Simulation summary

Q: What does HSE06 give for the (010) face of Co1 Mn1 O6 Y2 in P2$_1$/c, monoclinic (11.1 Å thick layer) (remark: doubtful: it includes the strain energy of another functional's geometry)?
A: The surface energy is 1.41 J/m2.

Task: estimate the r²SCAN result for Mo3 Nb2 Ti1 in Cmm2, orthorhombic.
Answer: lattice constant a 3.194 Å, lattice constant b 4.541 Å and lattice constant c 13.67 Å

Task: estimate the PBEsol result for the (100) face of As2 Pt1 Rb2 in Cmcm, orthorhombic (13.2 Å thick layer) (remark: doubtful: the gap is so narrow that the bands may be crossed or inverted).
Answer: calculated smallest direct gap 0.056 eV

Task: estimate the PBEsol result for Mg1 O5 V2 in Cmcm, orthorhombic.
Answer: formation energy -2.48 eV/atom

Q: What does rev-vdW-DF2 give for a sheet of Ag1 Bi1 P2 Se6 in R$\bar{3}$, rhombohedral (N = 2 layers)?
A: The ionization potential is 5.67 eV.

Q: What does r2SCAN-L give for a neutral interstitial B atom in Ni1 Si3 Y2 in P6/mmm, hexagonal (24-atom supercell)?
A: The density of states within about 0.4 eV of the Fermi level is 0.353 states/eV per atom.

Q: What does r²SCAN give for the (110) face of Co1 Ga5 Rh4 in P4/mmm, tetragonal (4.2 Å thick layer)?
A: The calculated band gap is 0.00 eV.

Q: What does HSE06 give for the (110) face of Al1 Co1 Ir1 Mg1 in F$\bar{4}$3m, cubic (16.8 Å thick layer)?
A: The calculated band gap is 0.00 eV.

Q: What does HSE06 give for a neutral In interstitial in Br6 Cs1 In2 Y1 in R3, rhombohedral (30-atom supercell)?
A: The calculated widest gap near the Fermi level is 2.652 eV, the calculated gap between filled and empty levels is 0.068 eV, the net spin moment of the cell is 1 μB and the largest spin moment on one atom is 0.161 μB.

Task: estimate the r²SCAN result for the (110) face of Nb1 Pt2 in I4/mmm, tetragonal (4.8 Å thick layer).
Answer: density of states within about 0.2 eV of the Fermi level 0.724 states/eV per atom

Q: What does OFR2 give for Cr1 S5 Se1 Ta2 in Cm, monoclinic?
A: The magnetic moment is 0.22 μB/atom.

Task: estimate the r2SCAN+D4 result for the (11$\bar{2}$0) face of Ba5 Sr2 in R$\bar{3}$m, rhombohedral (3.4 Å thick layer).
Answer: surface energy 0.40 J/m2

Q: What does r²SCAN give for a neutral W-on-Ru antisite (site 1 of 4) in Ta2WRu9 in P4/mmm (48-atom cell, from the pure elements)?
A: The formation energy is 0.71 eV.

Q: What does r²SCAN give for the (010) face of Bi1 Br1 Ca1 S2 in C2/m, monoclinic (8.0 Å thick layer)?
A: The ionization potential is 6.03 eV.

Q: What does r²SCAN give for the (11-20) surface of HgZn3Se4 in P3m1 (4.1 Å film)?
A: The ionization potential is 6.15 eV.

Task: estimate the revTPSS result for Hg1 La1 Pd1 Rh3 in R3m, rhombohedral.
Answer: volume 17.7 Å³/atom